Simulation summary

Formula	Symmetry	System	Theory	Remark	Change in volume [%]
rhombohedral Sc3In2N5 (scandium indium nitride)	R-3m	pressure: 4 GPa	GGA-PBEsol	-	-1.904
Rh5B4	P63/mmc	at 5 GPa	r²SCAN	-	-1.779
tetragonal Nb3P (niobium phosphide)	I-42m	pressure: 20 GPa	GGA-PBEsol	-	-7.905
Na2ScBiSb	P4/nmm	at 1.5 GPa	GGA-PBEsol	-	-5.691
PdNiSi2	P4mm	at 4.5 GPa	GGA-PBEsol	-	-2.365
rhombohedral Hf2Ti3O10 (hafnium titanium oxide)	R-3m	pressure: 15 GPa	GGA-PBE	-	-5.316
tetragonal Pb2BiVO6 (lead bismuth vanadium oxide)	P4/mmm	pressure: 4 GPa	GGA-PBEsol	not the ground state	-3.024
trigonal Al3B5N8	P3m1	pressure: 1 GPa	PBE+D3(BJ)	-	-2.614